Simulation summary

Calculations on Sn2TiTe6 [#162] with mBEEF (remark: doubtful: it includes the strain energy of another functional's geometry) yield a heat of formation of -0.26 eV per atom.

Calculations on KPbF2Br [#63] with optB86b-vdW (remark: doubtful: it includes the strain energy of another functional's geometry) yield a heat of formation of -2.31 eV per atom.

Calculations on MgZnPbSnTe4 [#10] with r2SCAN meta-GGA yield a heat of formation of -0.46 eV per atom.

With r2SCAN meta-GGA, we obtain for Y2NCl3 [Pbcn] a heat of formation of -2.47 eV per atom.

Calculations on Ag3Bi3ZrS8 [#166] with MACE-MPA-0 (machine-learned potential) yield a heat of formation of -0.49 eV per atom.

With DFT-LDA, we obtain for TiNbGaC [#187] a heat of formation of -0.77 eV per atom.

Calculations on Ti3IrO [Cmcm] with r2SCAN meta-GGA yield a heat of formation of -1.61 eV per atom.

With SCAN+rVV10, we obtain for RaAg2SnS4 [#23] (remark: doubtful: it includes the strain energy of another functional's geometry) a heat of formation of -0.91 eV per atom.